* TaSn [I4/mmm]: SG4 density of states within about 0.2 eV of the Fermi level 0.767 states/eV per atom, mean Fermi velocity 4.001 10⁵ m/s